DFT results

(0001) face of beta-Si<sub>3</sub>N<sub>4</sub> with surface densities of 6.0 nm⁻² F and 6.0 nm⁻² NH, C atom (bonded to 3 H and O; one of 4 alike) of intact adsorbed Hf(OMe)4, coverage 0.67 per nm² by r²SCAN+rVV10 (remark: at best metastable, as a reacted form is lower) -> shortest C–H bond length 1.09 angstrom, longest C–H bond 1.10 angstrom, length of the C–O bond 1.41 angstrom, height relative to the topmost heavy atom of the surface before adsorption 2.3 angstrom